Computed values

crystal	space group	system	theory	remark	result
PhEt adsorbed on Mo(110)	-	PhEt: ethylbenzene	RPBE//rev-vdW-DF2	the same calculation in rev-vdW-DF2 missed its lab check on binding energies	harmonic free energy of adsorption at 10 Pa (200 °C) 0.50 eV; harmonic free energy of adsorption at 10 Pa (300 °C) 0.79 eV; harmonic free energy of adsorption at 10 Pa (400 °C) 1.07 eV
2H-WSe2	P63/mmc	interstitial C	r2SCAN+rVV10	-	Bader charge of the C atom (defect charge +1) -1.16 e; Bader charge of the C atom (defect charge 0) -1.15 e; Bader charge of the C atom (defect charge -1) -1.19 e; Bader charge of the C atom (defect charge -2) -1.17 e
La-doped layered hexagonal AlN (8.33% of cation sites, layers held flat)	-	in-plane cell vectors of the wurtzite phase's (0001) plane scaled by -3% biaxial strain, one special quasi-random Al44La4N48 cell	HSE06 on r2SCAN+rVV10 geometries	this method missed its lab check	calculated band gap (counting any defect levels) 3.20 eV
the gas-phase dissociation MoSCl⁺ → MoS⁺ + Cl	-	-	ωB97M-V//ωB97X-D3(BJ)	not checked against measurements	dissociation energy at 0 K 3.53 eV
aqueous conversion of [ZrCl3(H2O)4]⁺ (pentagonal bipyramidal, singlet) to [ZrCl3(H2O)3]⁺ (octahedral, singlet)	-	water in the balanced reaction taken as liquid	PBE0-D3(BJ)/SMD//B3LYP-D4 with no outer waters	not checked against measurements	standard Gibbs energy change at 25 °C -0.2 kJ/mol
α-cristobalite SiO2(101) surface with 4.9 single silanols/nm²	-	etch step (*O)3Si(OH) + H2O(g) + NH3(g) → (*O)2Si(OH)2 + *OH + NH3(g) (H2O breaking the Si-O back bond, with NH3 as the proton's relay), in-plane cell area of 1.63 nm²	rev-vdW-DF2//r2SCAN+rVV10	r2SCAN+rVV10 missed its lab check on barriers; a better way to the gas may need less	overall barrier (largest rise from any state to a later one, desorption included) 1.52 eV
In-Ga-Zn oxide (amorphous, 2:1:1 metal atomic ratio)	-	O atom (bonded to 2 In, 1 Ga and 1 Zn; 3.86 Å from the defect) at an O vacancy holding two H (charge 0; as two H on metals; the missing O was bonded to 1 In, 1 Ga and 2 Zn; nearest metals In at 1.9 Å, Ga at 2.0 Å, Zn at 2.1 Å, Zn at 2.2 Å and Zn at 3.6 Å)	HSE06 on r2SCAN geometries	such values missed their lab check; a learned potential made the glass; the sign means little, as η is near 1	quadrupole coupling C_Q of ¹⁷O 4.18 MHz
low-density amorphous InGaZnO4 (4.75 g/cm³)	-	O atom (bonded to 2 In, 1 Ga and 1 Zn at 2.00 to 2.17 Å), quenched sample no. 5, free of defects	HSE06 on r2SCAN geometries	such values missed their lab check; a learned potential made the glass	quadrupole coupling C_Q of ¹⁷O 2.02 MHz
wurtzite-phase Al0.75Sc0.25N (0001) layer between two grounded Ti-terminated TiB2 (0001) contacts	-	8 cation planes thick, ordered alloy with zigzag chains of the rarer cation, AlB2-type TiB2 strained to fit the film, abrupt single-domain model, at the interface that the polarization points toward	r2SCAN+rVV10	not checked against measurements; the electrode is strained by up to 6.8%	areal density of contacts from the film's N to the electrode's Ti 2.8 per nm²; shortest length of contacts from the film's N to the electrode's Ti 2.56 Å; mean length of contacts from the film's N to the electrode's Ti 2.56 Å; areal density of contacts from the film's Al to the electrode's Ti 25.1 per nm²; shortest length of contacts from the film's Al to the electrode's Ti 2.82 Å; mean length of contacts from the film's Al to the electrode's Ti 2.85 Å
an O vacancy with added Cl near the interface of amorphous SiO2 on amorphous InGaZnO4	-	1.3 Å into the amorphous InGaZnO4 from interface 1	HSE06	one site in one model; a lower structure may be missing; not checked against measurements	passivation reaction energy (negative if exothermic) exchanging atoms with Cl2 molecules (Fermi level at mid-gap of amorphous InGaZnO4) -0.48 eV; passivation reaction energy (negative if exothermic) from HCl, releasing 1/2 H2 (Fermi level at mid-gap of amorphous InGaZnO4) 0.50 eV
gas-phase dissociation IrMeF2 → IrMeF + F	-	-	B2GP-PLYP-D3(BJ)//ωB97X-D3(BJ)	not checked against measurements; a ground state's spin is unsure	bond dissociation energy at 0 K 4.49 eV
the gas-phase ligand exchange Ga(CH3)3 + SiH(CH3)3 → GaH(CH3)2 + Si(CH3)4	-	-	PW6B95-D3(BJ)//ωB97X-D3(BJ)	not checked against measurements	activation enthalpy at 298 K (from separated reactants, singlet path) 111.4 kJ/mol
zincblende indium phosphide	F-43m	In-site W	HSE06	-	highest stable charge 1 e; lowest stable charge 0.00 e
wurtzite GaN with 12.5% Zn and 12.5% Si on the cation sublattice	-	0 GPa, one Ga36Zn6Si6N48 quasirandom supercell, lowest of the unconstrained ferroelectric switching paths found, 48 formula units	r2SCAN+rVV10	-	volume per cation site (at the transition state) 22.72 Å³; c/a ratio (at the transition state) 1.647; calculated band gap (at the transition state) 1.66 eV
an isolated pair of neutral K and Cr atoms	-	lowest electronic state found, classical scattering by the repulsive part of the potential, K striking Cr at rest, by laboratory energy	scalar-relativistic r2SCAN	not checked against measurements	nuclear stopping cross section (at 175 eV) 281 eV Å²; nuclear stopping cross section (at 526 eV) 483 eV Å²; nuclear stopping cross section (at 1752 eV) 823 eV Å²; nuclear stopping cross section (at 5256 eV) 1150 eV Å²
rock salt Al0.67Sc0.33N with Ca on 8.33% of the cation sites and O on 8.33% of the anion sites	-	stress-free, one quasi-random Al28Sc16Ca4N44O4 cell	LDA	the same calculation in r2SCAN+rVV10 missed its lab check	energy relative to the wurtzite phase 39.0 meV per formula unit